{"formula": "gaseous Si(SiH3)F3", "case": "name: trifluoro(silyl)silane", "xc": "G0W0@ωB97X-D3(BJ)//ωB97X-D3(BJ)", "remark": "not checked against measurements", "E_B of occupied level 9 (numbered from the HOMO, degenerate levels grouped) [eV]": 20.3, "E_B of occupied level 10 (numbered from the HOMO, degenerate levels grouped) [eV]": 37.7, "E_B of occupied level 11 (numbered from the HOMO, degenerate levels grouped) [eV]": 38.4}